Computed values

r2SCAN+rVV10 run on one N atom on free-standing monolayer h-BN with a six-atom hole (one ring) whose 6 rim atoms each carry one H, at the transition state for passing through (remark: changing places with one of the sheet's atoms may be far easier) finished: vertical distance from the central plane of the sheet = 0.16 Å, Bader charge q on the N atom = -0.13 e, PAW-sphere magnetic moment of N = 1.96 μB, shortest distance between the guest N and the H atoms of the sheet = 1.94 Å, maximum displacement magnitude u_max among sheet atoms = 1.12 Å, distortion energy of the sheet = 0.25 eV
r2SCAN+rVV10 run on Na adatom on free-standing single-layer 1H-MoS2 under 6% biaxial tensile strain, with one S vacancy in the top face and one in the bottom face as close as possible, transition state for permeation through the layer (remark: the highest hop lies on one face, not in the crossing) finished: out-of-plane distance from the center plane of the sheet = 2.33 Å, Na Bader charge = 0.88 e, Hirshfeld magnetic moment of Na = 0.01 μB, net magnetic moment (spin) = 1 μB, d_min(Na–S) = 3.00 Å, d_min(Na–Mo) = 3.37 Å